DFT results

Calculations on the (110) surface of NiRh$_8$ in No. 139 (11.3 Å thick film) with PBEsol yield a D(E) averaged from about 0.2 eV below to about 0.2 eV above E$_F$ of 1.639 states/eV per atom.
Calculations on the (11-20) surface of Nb4AuAlC2 in P-6m2 (7.8 Å film) with BEEF-vdW yield a D(E) averaged from about 0.2 eV below to about 0.2 eV above E$_F$ of 0.630 states/eV per atom.
Calculations on a (10-10) film of TiNbNi2Zn2 (about 15 Å thick, with Pd for the outermost Ni) with PBEsol yield a D(E) averaged from about 0.2 eV below to about 0.2 eV above E$_F$ of 0.706 states/eV per atom.
With PBEsol, we obtain for the (001) surface of RhNb in No. 51 (14.4 Å thick film) a D(E) averaged from about 0.2 eV below to about 0.2 eV above E$_F$ of 1.004 states/eV per atom.
Calculations on the (11$\bar{2}$0) surface of Sn$_2$AuSb in No. 166 (8.4 Å thick film) with PBEsol yield a D(E) averaged from about 0.2 eV below to about 0.2 eV above E$_F$ of 0.474 states/eV per atom.
Calculations on the (10-10) surface of La3Rh2PtSn3 in P-62m (6.5 Å film) with HSE06 yield a D(E) averaged from about 0.2 eV below to about 0.2 eV above E$_F$ of 0.409 states/eV per atom.
Calculations on the (110) surface of TaRu3Al2 in P4/mmm (8.7 Å film) with HISS+SOC (remark: doubtful) yield a D(E) averaged from about 0.2 eV below to about 0.2 eV above E$_F$ of 0.386 states/eV per atom.
Calculations on the (0001) surface of Mo$_3$Ta$_2$ in No. 166 (18.5 Å thick film) with HSE06 yield a D(E) averaged from about 0.2 eV below to about 0.2 eV above E$_F$ of 0.516 states/eV per atom.
With PBEsol, we obtain for the (110) surface of Mo$_3$Nb in No. 225 (11.2 Å thick film) (remark: doubtful) a D(E) averaged from about 0.2 eV below to about 0.2 eV above E$_F$ of 0.765 states/eV per atom.
With PBEsol, we obtain for the (100) surface of In$_6$Y in No. 125 (9.8 Å thick film) a D(E) averaged from about 0.2 eV below to about 0.2 eV above E$_F$ of 0.535 states/eV per atom.
With HISS, we obtain for the (10$\bar{1}$0) surface of SnCu$_3$ in No. 194 (14.3 Å thick film) a D(E) averaged from about 0.2 eV below to about 0.2 eV above E$_F$ of 0.262 states/eV per atom.
Calculations on the (111) surface of L12 Pd$_3$V (6.6 Å thick film) with r2SCAN (remark: doubtful) yield a D(E) averaged from about 0.2 eV below to about 0.2 eV above E$_F$ of 0.859 states/eV per atom.
Calculations on the (110) surface of SnTe$_3$ in No. 123 (12.6 Å thick film) with HSE06 (remark: doubtful) yield a D(E) averaged from about 0.2 eV below to about 0.2 eV above E$_F$ of 0.342 states/eV per atom.
Calculations on the (010) surface of Ga$_4$ZrSc in No. 44 (9.8 Å thick film) with r2SCAN+SOC yield a D(E) averaged from about 0.2 eV below to about 0.2 eV above E$_F$ of 0.410 states/eV per atom.
With LDA, we obtain for ZnPdSr$_2$ in No. 160 a D(E) averaged from about 0.2 eV below to about 0.2 eV above E$_F$ of 0.543 states/eV per atom.
Calculations on Ga$_2$NbTa$_2$ in No. 127 with PBEsol yield a D(E) averaged from about 0.2 eV below to about 0.2 eV above E$_F$ of 0.344 states/eV per atom, a G$_{VRH}$ of 115.5 GPa, an aggregate Young's modulus Y (VRH) of 289.2 GPa, an elastic tensor component C$_{11}$ of 333.0 GPa, an elastic tensor component C$_{12}$ of 126.3 GPa and an elastic tensor component C$_{13}$ of 134.5 GPa.
With PBEsol, we obtain for AlFe$_5$Mn$_2$ in No. 139 a D(E) averaged from about 0.2 eV below to about 0.2 eV above E$_F$ of 1.234 states/eV per atom, a spin polarisation in the vicinity of the Fermi level of 41.46 %, a G$_{VRH}$ of 84.67 GPa, an aggregate Young's modulus Y (VRH) of 224.1 GPa, an elastic tensor component C$_{11}$ of 365.6 GPa and an elastic tensor component C$_{12}$ of 72.51 GPa.
With SCAN+rVV10, we obtain for the (110) surface of Y2PtAg in P4/mmm (7.4 Å film) (remark: doubtful) a D(E) averaged from about 0.2 eV below to about 0.2 eV above E$_F$ of 0.648 states/eV per atom.
With mBEEF, we obtain for the (100) surface of Zn$_2$Pd$_8$Pt in No. 12 (6.7 Å thick film) a D(E) averaged from about 0.2 eV below to about 0.2 eV above E$_F$ of 1.080 states/eV per atom.
Calculations on Ni$_7$HfAs$_2$ in No. 139 with PBEsol yield a D(E) averaged from about 0.2 eV below to about 0.2 eV above E$_F$ of 0.528 states/eV per atom.
With r2SCAN+SOC, we obtain for Mo$_3$V$_2$Nb$_4$ in No. 164 a D(E) averaged from about 0.2 eV below to about 0.2 eV above E$_F$ of 1.031 states/eV per atom.
Calculations on the (010) surface of CoHf$_2$Si$_2$ in No. 12 (3.8 Å thick film) with PBEsol yield a D(E) averaged from about 0.2 eV below to about 0.2 eV above E$_F$ of 0.913 states/eV per atom.
Calculations on the (11$\bar{2}$0) surface of Hf$_3$N in No. 167 (11.0 Å thick film) with r2SCAN yield a D(E) averaged from about 0.2 eV below to about 0.2 eV above E$_F$ of 0.715 states/eV per atom.
Calculations on the (110) surface of B2 RuV (8.4 Å thick film) with r2SCAN yield a D(E) averaged from about 0.2 eV below to about 0.2 eV above E$_F$ of 0.955 states/eV per atom.
Calculations on the (10-10) surface of Y2ZrZn3 in P-3m1 (12.6 Å film) with r2SCAN+SOC yield a D(E) averaged from about 0.2 eV below to about 0.2 eV above E$_F$ of 0.938 states/eV per atom.
With r2SCAN, we obtain for a (0001) surface slab of Ni$_6$Sc$_2$Si (~11 Å thick, indexed on the ordered crystal's axes, outermost Ni replaced by Fe) a D(E) averaged from about 0.2 eV below to about 0.2 eV above E$_F$ of 0.613 states/eV per atom, a spin polarisation in the vicinity of the Fermi level of -24.05 % and a maximum site-projected spin moment of 2.826 Bohr magnetons.
Calculations on the (10-10) surface of Ag5Al in P-62m (12.8 Å film) with PBEsol (remark: doubtful) yield a D(E) averaged from about 0.2 eV below to about 0.2 eV above E$_F$ of 0.367 states/eV per atom.
Calculations on a (100)-oriented BaPdAlSi2 surface in I-4m2 (4.3 Å thick) with LDA yield a D(E) averaged from about 0.2 eV below to about 0.2 eV above E$_F$ of 0.309 states/eV per atom.
With PBEsol, we obtain for a (0001) surface slab of CuAg$_4$ (slab thickness ca. 11 Å, Miller indices {111} referred to the underlying cubic lattice) a D(E) averaged from about 0.2 eV below to about 0.2 eV above E$_F$ of 0.280 states/eV per atom.
With r2SCAN, we obtain for the (11-20) surface of CoPdNi2 in P3m1 (7.7 Å film) a D(E) averaged from about 0.2 eV below to about 0.2 eV above E$_F$ of 0.854 states/eV per atom, a spin polarisation in the vicinity of the Fermi level of -66.82 % and a maximum site-projected spin moment of 2.218 Bohr magnetons.
Calculations on the (110) surface of InZnLa$_2$ in No. 123 (10.6 Å thick film) with rev-vdW-DF2 (remark: doubtful: the cells may differ in a second way, such as a distortion that only some of them made, so their differences needn't come from the stated change) yield a D(E) averaged from about 0.2 eV below to about 0.2 eV above E$_F$ of 0.913 states/eV per atom.
With rMS-RPBEl, we obtain for the (10-10) surface of MgRuAs in P-62m (5.8 Å film) a D(E) averaged from about 0.2 eV below to about 0.2 eV above E$_F$ of 0.702 states/eV per atom.